## reaction WO2Cl2(g) + 2 H2(g) + 2/3 NH3(g) → W(s) + 1/3 N2(g) + 2 HCl(g) + 2 H2O(g)
optB88-vdW//rev-vdW-DF2 results
remark: this method missed its lab check, putting depositions too far uphill
electronic reaction energy ΔE<sub>r</sub>: 1.67 eV
reaction free energy at 200 °C with each gas at 1 bar: 1.32 eV
reaction free energy at 300 °C with each gas at 1 bar: 1.21 eV
reaction free energy at 400 °C with each gas at 1 bar: 1.11 eV

## reaction Cu(dmap)2(g) + [Al(N(CH3)2)3]2(g) → Cu(s) + 2 Al(N(CH3)2)2(dmap)(g) + 2 CH3NCH2(g) + H2(g), dmap: 1-dimethylamino-2-propoxide
RPBE//rev-vdW-DF2 results
remark: this method missed its lab check, putting depositions too far uphill
electronic reaction energy ΔE<sub>r</sub>: -0.69 eV
reaction free energy at 200 °C with each gas at 1 bar: -3.47 eV
reaction free energy at 300 °C with each gas at 1 bar: -3.97 eV
reaction free energy at 400 °C with each gas at 1 bar: -4.47 eV